Relaxed structures from a DFT study of interstitial Li at the As core of the Lomer edge dislocation in GaAs (F-43m)

They can include metastable forms and reference structures, such as a clean host or a free molecule. Learned potentials proposed many of the starting structures, and made any amorphous part.

The defect in the dipole's cell (As280Ga280Li, net moment 1 μB), relaxed in r2SCAN:
561
Lattice="19.9079 -20.1493 -2.0116 19.9108 20.1493 1.9971 0 0 16.0337" pbc="T T T"
Ga 19.954 -17.989 -0.008
As 22.05 -16.561 -0.009
As 18.08 -16.497 -0.007
Ga 24.433 -12.28 -0.01
Ga 20.444 -12.238 -0.007
Ga 16.544 -12.137 -0.007
Ga 12.628 -11.978 -0.005
As 26.509 -10.888 -0.011
As 18.531 -10.75 -0.007
As 22.456 -10.806 -0.008
As 10.613 -10.673 -0.004
As 14.635 -10.677 -0.006
Ga 8.634 -6.676 -0.003
Ga 12.598 -6.674 -0.005
Ga 16.498 -6.562 -0.006
Ga 20.369 -6.473 -0.008
Ga 24.381 -6.466 -0.009
Ga 28.468 -6.389 -0.01
Ga 32.56 -6.391 -0.01
As 10.615 -5.362 -0.004
As 6.728 -5.225 -0.003
As 14.503 -5.224 -0.005
As 18.355 -5.036 -0.007
As 22.319 -5.026 -0.009
As 26.359 -4.977 -0.009
As 34.678 -4.984 -0.008
As 30.515 -4.87 -0.01
Ga 9.402 -1.239 -0.003
Ga 11.836 -1.239 -0.004
Ga 5.563 -0.82 0.001
Ga 15.68 -0.822 -0.006
Ga 1.552 -0.736 0.005
Ga 19.692 -0.741 -0.007
Ga 23.729 -0.697 -0.008
Ga 37.312 -0.689 -0.004
Ga 27.802 -0.624 -0.01
Ga 33.234 -0.624 -0.009
As 19.559 -19.405 1.988
Ga 18.298 -15.079 1.993
Ga 22.263 -15.128 1.988
As 20.334 -13.661 1.996
As 24.35 -13.734 1.993
As 16.473 -13.515 1.997
Ga 18.53 -9.356 1.997
Ga 22.457 -9.36 1.995
Ga 26.498 -9.399 1.993
Ga 30.518 -9.408 1.993
Ga 10.615 -9.332 2.001
Ga 14.626 -9.331 1.999
As 8.605 -8.017 2.001
As 12.622 -8.016 1.999
As 16.577 -7.932 1.998
As 20.471 -7.897 1.996
As 24.466 -7.927 1.995
As 28.504 -7.886 1.993
Ga 10.616 -4.03 2
Ga 6.848 -3.864 2.001
Ga 14.388 -3.863 1.999
Ga 18.162 -3.623 1.997
Ga 22.131 -3.594 1.995
Ga 26.222 -3.519 1.995
Ga 34.811 -3.518 1.991
Ga 30.512 -3.37 1.993
As 8.792 -2.512 2
As 12.44 -2.514 2
As 5.124 -2.213 2.002
As 16.111 -2.214 1.998
As 20.049 -2.146 1.997
As 24.058 -2.117 1.997
As 36.987 -2.12 1.989
As 28.216 -2.019 1.994
As 32.819 -2.019 1.992
Ga 8.191 1.912 2.002
Ga 13.052 1.908 1.999
Ga 4.063 2.106 2.004
Ga 17.179 2.099 1.997
Ga 21.191 2.147 1.997
Ga 25.117 2.21 1.995
Ga 35.934 2.218 1.991
Ga 28.787 2.678 1.995
Ga 32.256 2.676 1.991
As 10.616 3.105 2
As 6.246 3.469 2.002
As 14.991 3.467 1.999
As 19.096 3.584 1.998
As 23.06 3.646 1.996
As 26.765 3.933 1.995
As 34.279 3.932 1.991
As 30.522 4.274 1.993
Ga 8.598 7.716 2.001
Ga 12.629 7.714 2
Ga 16.707 7.862 1.999
Ga 20.696 7.903 1.997
Ga 24.594 8.008 1.996
Ga 28.509 8.169 1.994
As 10.614 9.237 2
As 14.628 9.258 2.001
As 18.682 9.339 1.998
As 22.606 9.396 1.996
As 26.502 9.47 1.996
Ga 24.645 13.585 1.995
Ga 16.753 13.68 1.999
Ga 20.772 13.674 1.998
As 18.82 15.121 2
As 22.786 15.112 1.997
Ga 19.964 -17.955 3.945
As 22.062 -16.553 3.995
As 18.073 -16.492 4.001
Ga 24.432 -12.281 3.997
Ga 20.445 -12.237 3.999
Ga 16.544 -12.138 4.001
Ga 12.629 -11.979 4.004
As 26.509 -10.889 3.997
As 18.53 -10.751 4.001
As 22.456 -10.806 4
As 10.613 -10.674 4.005
As 14.635 -10.677 4.003
Ga 8.634 -6.676 4.005
Ga 12.598 -6.674 4.003
Ga 16.498 -6.562 4.002
Ga 20.37 -6.473 4
Ga 24.381 -6.466 3.999
Ga 28.468 -6.39 3.997
Ga 32.56 -6.391 3.994
As 10.615 -5.362 4.004
As 6.728 -5.225 4.005
As 14.503 -5.224 4.003
As 18.355 -5.036 4.001
As 22.319 -5.026 4
As 26.359 -4.977 3.999
As 34.678 -4.984 3.99
As 30.515 -4.87 3.996
Ga 9.402 -1.239 4.004
Ga 11.836 -1.239 4.004
Ga 5.563 -0.82 4.004
Ga 15.68 -0.822 4.002
Ga 1.552 -0.736 4.002
Ga 19.692 -0.741 4.001
Ga 23.729 -0.697 4.001
Ga 37.312 -0.689 3.982
Ga 27.802 -0.624 3.998
Ga 33.234 -0.623 3.994
As 7.755 0.53 4.005
As 13.483 0.528 4.003
As 3.685 0.697 4.005
As 17.554 0.696 4.001
As 21.585 0.747 4.001
As 25.614 0.828 4
As 35.43 0.832 3.992
As 29.275 1.34 3.999
As 31.763 1.339 3.995
Ga 10.616 4.631 4.004
Ga 6.406 4.913 4.005
Ga 14.829 4.908 4.003
Ga 18.882 5.007 4.002
Ga 22.842 5.059 4
Ga 26.676 5.305 3.999
Ga 34.369 5.307 3.994
Ga 30.523 5.574 3.997
As 8.582 6.212 4.005
As 12.649 6.209 4.004
As 16.793 6.41 4.003
As 20.806 6.482 4.001
As 24.661 6.632 4
As 28.514 6.835 3.998
As 32.532 6.837 3.996
Ga 14.634 10.748 4.004
Ga 18.681 10.784 4.002
Ga 22.609 10.79 4
Ga 26.514 10.815 3.999
As 16.67 12.22 4.003
As 24.562 12.217 3.999
As 12.626 12.261 4.004
As 20.668 12.25 4.001
Ga 22.985 16.526 4.001
Ga 19.01 16.557 4.002
As 21.095 18.003 4.001
As 19.557 -19.373 5.966
Ga 18.3 -15.076 6.004
Ga 22.262 -15.126 6
As 20.334 -13.659 6.005
As 24.349 -13.734 6.002
As 16.472 -13.516 6.006
Ga 18.53 -9.356 6.005
Ga 22.457 -9.36 6.004
Ga 26.498 -9.399 6.001
Ga 30.517 -9.408 6.001
Ga 10.615 -9.332 6.009
Ga 14.626 -9.331 6.007
As 8.606 -8.018 6.009
As 12.623 -8.016 6.008
As 16.577 -7.932 6.007
As 20.471 -7.897 6.005
As 24.466 -7.927 6.003
As 28.503 -7.886 6.001
Ga 10.617 -4.03 6.008
Ga 6.849 -3.865 6.008
Ga 14.389 -3.863 6.008
Ga 18.162 -3.624 6.005
Ga 22.131 -3.594 6.004
Ga 26.22 -3.52 6.003
Ga 34.795 -3.527 5.989
Ga 30.507 -3.373 5.999
As 8.793 -2.511 6.008
As 12.441 -2.514 6.008
As 5.126 -2.213 6.008
As 16.111 -2.214 6.006
As 20.048 -2.146 6.005
As 24.058 -2.117 6.005
As 36.975 -2.139 5.967
As 28.215 -2.019 6.002
As 32.811 -2.02 5.996
Ga 8.192 1.912 6.008
Ga 13.052 1.908 6.007
Ga 4.068 2.103 6.004
Ga 17.178 2.099 6.005
Ga 21.19 2.147 6.005
Ga 25.116 2.211 6.004
Ga 35.929 2.218 5.989
Ga 28.786 2.679 6.002
Ga 32.254 2.676 5.998
As 10.616 3.105 6.008
As 6.247 3.469 6.009
As 14.991 3.467 6.007
As 19.096 3.584 6.007
As 23.059 3.647 6.004
As 26.764 3.933 6.003
As 34.276 3.934 5.998
As 30.522 4.274 6.002
Ga 8.598 7.716 6.009
Ga 12.629 7.713 6.008
Ga 16.707 7.862 6.007
Ga 20.696 7.903 6.005
Ga 24.594 8.008 6.004
Ga 28.51 8.169 6.002
As 10.613 9.237 6.008
As 14.628 9.258 6.008
As 18.682 9.339 6.006
As 22.606 9.396 6.004
As 26.502 9.47 6.003
Ga 24.645 13.585 6.003
Ga 16.753 13.68 6.006
Ga 20.772 13.674 6.005
As 18.82 15.121 6.004
As 22.786 15.112 6.004
Ga 37.243 -0.705 7.937
Ga 19.966 -17.947 8.01
As 22.064 -16.551 8.008
As 18.072 -16.49 8.009
Ga 24.432 -12.281 8.007
Ga 20.445 -12.237 8.01
Ga 16.543 -12.138 8.01
Ga 12.629 -11.979 8.012
As 26.509 -10.889 8.006
As 18.53 -10.751 8.01
As 22.457 -10.806 8.008
As 10.613 -10.674 8.013
As 14.635 -10.677 8.011
Ga 8.635 -6.677 8.013
Ga 12.599 -6.674 8.012
Ga 16.498 -6.563 8.011
Ga 20.369 -6.473 8.009
Ga 24.38 -6.466 8.007
Ga 28.467 -6.391 8.005
Ga 32.554 -6.395 8.004
As 10.615 -5.362 8.012
As 6.729 -5.225 8.013
As 14.504 -5.224 8.012
As 18.355 -5.036 8.01
As 22.319 -5.026 8.008
As 26.358 -4.977 8.008
As 34.678 -4.987 7.993
As 30.513 -4.871 8.004
Ga 9.404 -1.239 8.011
Ga 11.837 -1.239 8.012
Ga 5.567 -0.821 8.008
Ga 15.681 -0.822 8.011
Ga 1.57 -0.73 7.989
Ga 19.692 -0.741 8.009
Ga 23.728 -0.697 8.009
Ga 27.8 -0.624 8.006
Ga 33.22 -0.628 7.999
As 7.757 0.53 8.014
As 13.483 0.528 8.011
As 3.693 0.703 8.014
As 17.554 0.696 8.009
As 21.585 0.747 8.01
As 25.613 0.828 8.008
As 35.406 0.846 7.998
As 29.271 1.341 8.007
As 31.757 1.339 8.003
Ga 10.615 4.63 8.012
Ga 6.405 4.913 8.013
Ga 14.828 4.908 8.011
Ga 18.882 5.007 8.011
Ga 22.842 5.059 8.009
Ga 26.676 5.305 8.007
Ga 34.37 5.305 8.004
Ga 30.523 5.574 8.006
As 8.582 6.211 8.013
As 12.648 6.209 8.012
As 16.793 6.409 8.011
As 20.806 6.482 8.009
As 24.661 6.632 8.008
As 28.514 6.835 8.007
As 32.533 6.835 8.005
Ga 14.633 10.746 8.012
Ga 18.681 10.783 8.01
Ga 22.609 10.788 8.008
Ga 26.516 10.813 8.007
As 16.669 12.217 8.009
As 20.668 12.249 8.008
As 24.563 12.214 8.005
As 12.626 12.262 8.01
Ga 22.988 16.528 8.005
Ga 19.011 16.552 8.005
As 21.095 18.003 8.002
Ga 18.299 -15.076 10.016
Ga 22.262 -15.125 10.015
As 20.334 -13.659 10.014
As 24.35 -13.734 10.012
As 16.472 -13.515 10.015
Ga 18.53 -9.356 10.014
Ga 22.457 -9.36 10.013
Ga 26.497 -9.4 10.01
Ga 30.516 -9.409 10.01
Ga 10.615 -9.332 10.017
Ga 14.625 -9.331 10.015
As 8.605 -8.017 10.018
As 12.623 -8.016 10.016
As 16.577 -7.932 10.015
As 20.471 -7.897 10.013
As 24.466 -7.927 10.012
As 28.503 -7.886 10.01
Ga 10.62 -4.031 10.017
Ga 6.858 -3.868 10.018
Ga 14.39 -3.863 10.016
Ga 18.162 -3.624 10.014
Ga 22.13 -3.594 10.012
Ga 34.752 -3.555 10.007
Ga 26.219 -3.52 10.012
Ga 30.498 -3.375 10.01
As 8.797 -2.511 10.017
As 12.442 -2.513 10.017
As 5.14 -2.209 10.019
As 16.112 -2.213 10.015
As 20.048 -2.146 10.014
As 24.057 -2.117 10.013
As 36.975 -2.124 10.005
As 28.211 -2.017 10.011
As 32.805 -2.013 10.009
Li 39.136 -0.651 10.007
Ga 8.192 1.911 10.018
Ga 13.052 1.907 10.016
Ga 4.069 2.105 10.02
Ga 17.178 2.098 10.014
Ga 21.19 2.147 10.014
Ga 25.116 2.211 10.012
Ga 35.932 2.214 10.007
Ga 28.785 2.68 10.012
Ga 32.253 2.673 10.008
As 10.616 3.104 10.017
As 6.248 3.469 10.018
As 14.991 3.467 10.016
As 19.095 3.584 10.015
As 23.059 3.647 10.013
As 26.763 3.934 10.012
As 34.278 3.929 10.008
As 30.522 4.274 10.01
Ga 8.597 7.716 10.017
Ga 12.628 7.713 10.017
Ga 16.706 7.861 10.016
Ga 20.696 7.902 10.014
Ga 24.594 8.007 10.012
Ga 28.51 8.169 10.011
As 10.613 9.237 10.017
As 14.627 9.257 10.016
As 18.682 9.338 10.014
As 22.607 9.396 10.013
As 26.502 9.47 10.012
Ga 24.65 13.579 10.008
Ga 16.749 13.671 10.015
Ga 20.771 13.667 10.015
As 18.816 15.115 10.004
As 22.788 15.106 10.004
As 19.557 -19.373 10.052
As 22.062 -16.553 12.019
As 18.074 -16.492 12.018
Ga 24.432 -12.28 12.017
Ga 20.445 -12.237 12.02
Ga 16.543 -12.138 12.019
Ga 12.629 -11.979 12.02
As 26.509 -10.888 12.015
As 18.53 -10.751 12.018
As 22.456 -10.806 12.017
As 10.613 -10.674 12.021
As 14.635 -10.677 12.019
Ga 8.635 -6.677 12.023
Ga 12.598 -6.674 12.02
Ga 16.498 -6.562 12.019
Ga 20.369 -6.473 12.017
Ga 24.38 -6.466 12.016
Ga 28.467 -6.391 12.015
Ga 32.554 -6.395 12.015
As 10.615 -5.362 12.021
As 6.729 -5.225 12.023
As 14.504 -5.224 12.02
As 18.355 -5.036 12.018
As 22.319 -5.026 12.017
As 26.358 -4.977 12.016
As 34.677 -4.987 12.021
As 30.513 -4.87 12.015
Ga 9.404 -1.239 12.022
Ga 11.838 -1.239 12.022
Ga 5.567 -0.821 12.031
Ga 15.681 -0.822 12.019
Ga 19.692 -0.741 12.018
Ga 23.728 -0.697 12.018
Ga 27.8 -0.624 12.016
Ga 33.22 -0.627 12.02
As 7.757 0.531 12.024
As 13.483 0.528 12.02
As 3.694 0.703 12.027
As 17.554 0.696 12.018
As 21.585 0.747 12.018
As 25.613 0.829 12.017
As 35.406 0.847 12.017
As 29.271 1.341 12.016
As 31.757 1.339 12.014
Ga 10.615 4.63 12.022
Ga 6.405 4.912 12.024
Ga 14.828 4.908 12.02
Ga 18.882 5.007 12.019
Ga 22.842 5.059 12.017
Ga 26.676 5.305 12.017
Ga 34.37 5.305 12.012
Ga 30.523 5.574 12.015
As 8.582 6.211 12.022
As 12.648 6.209 12.021
As 16.793 6.409 12.02
As 20.806 6.482 12.018
As 24.661 6.632 12.017
As 28.514 6.835 12.015
As 32.533 6.835 12.013
Ga 14.631 10.744 12.021
Ga 18.68 10.78 12.019
Ga 22.611 10.787 12.017
Ga 26.515 10.814 12.016
As 16.668 12.215 12.02
As 20.667 12.247 12.018
As 24.562 12.215 12.016
As 12.625 12.261 12.021
Ga 19.005 16.512 12.019
Ga 23.051 16.481 12.018
As 21.155 17.968 12.018
Ga 19.964 -17.955 12.072
Ga 1.57 -0.729 12.051
Ga 37.242 -0.706 12.074
As 19.559 -19.405 14.029
Ga 18.298 -15.078 14.026
Ga 22.263 -15.128 14.027
As 20.334 -13.661 14.023
As 24.35 -13.734 14.02
As 16.473 -13.515 14.023
Ga 18.53 -9.356 14.023
Ga 22.457 -9.36 14.021
Ga 26.498 -9.399 14.019
Ga 30.517 -9.408 14.018
Ga 10.615 -9.332 14.025
Ga 14.626 -9.331 14.024
As 8.606 -8.018 14.027
As 12.623 -8.016 14.024
As 16.577 -7.932 14.023
As 20.471 -7.897 14.022
As 24.466 -7.927 14.02
As 28.504 -7.886 14.019
Ga 10.616 -4.03 14.026
Ga 6.849 -3.865 14.027
Ga 14.389 -3.863 14.025
Ga 18.162 -3.624 14.022
Ga 22.131 -3.594 14.021
Ga 26.22 -3.52 14.02
Ga 34.795 -3.527 14.026
Ga 30.507 -3.373 14.02
As 8.793 -2.511 14.026
As 12.441 -2.514 14.026
As 5.126 -2.213 14.031
As 16.111 -2.214 14.023
As 20.048 -2.146 14.022
As 24.058 -2.117 14.022
As 36.975 -2.139 14.045
As 28.215 -2.019 14.019
As 32.812 -2.02 14.022
Ga 8.192 1.912 14.029
Ga 13.052 1.908 14.024
Ga 4.068 2.104 14.037
Ga 17.178 2.098 14.022
Ga 21.19 2.147 14.022
Ga 25.116 2.211 14.021
Ga 35.929 2.219 14.027
Ga 28.785 2.679 14.022
Ga 32.254 2.675 14.018
As 10.616 3.105 14.026
As 6.247 3.469 14.028
As 14.991 3.467 14.024
As 19.096 3.584 14.024
As 23.059 3.646 14.022
As 26.764 3.933 14.021
As 34.276 3.934 14.018
As 30.522 4.274 14.019
Ga 8.597 7.716 14.026
Ga 12.628 7.713 14.025
Ga 16.706 7.861 14.024
Ga 20.696 7.902 14.022
Ga 24.594 8.007 14.021
Ga 28.51 8.169 14.019
As 10.613 9.237 14.026
As 14.627 9.258 14.026
As 18.682 9.338 14.024
As 22.607 9.396 14.021
As 26.502 9.47 14.02
Ga 24.65 13.579 14.023
Ga 16.749 13.671 14.024
Ga 20.771 13.667 14.022
As 18.816 15.114 14.033
As 22.788 15.106 14.031
As 7.755 0.53 16.032
As 13.483 0.528 16.029
As 3.686 0.697 16.036
As 17.554 0.696 16.026
As 21.585 0.747 16.027
As 25.614 0.827 16.025
As 35.43 0.832 16.024
As 29.275 1.34 16.025
As 31.763 1.339 16.022
Ga 10.615 4.631 16.03
Ga 6.406 4.913 16.033
Ga 14.829 4.908 16.028
Ga 18.882 5.007 16.028
Ga 22.842 5.059 16.026
Ga 26.676 5.305 16.025
Ga 34.368 5.307 16.023
Ga 30.523 5.574 16.023
As 8.582 6.212 16.031
As 12.649 6.209 16.029
As 16.793 6.409 16.029
As 20.806 6.482 16.026
As 24.661 6.632 16.025
As 28.513 6.836 16.024
As 32.531 6.837 16.022
Ga 14.633 10.746 16.03
Ga 18.681 10.783 16.027
Ga 22.61 10.788 16.026
Ga 26.516 10.814 16.025
As 16.669 12.218 16.03
As 20.668 12.249 16.028
As 24.563 12.214 16.027
As 12.626 12.262 16.032
Ga 22.988 16.528 16.031
Ga 19.011 16.553 16.032
As 21.095 18.003 16.032
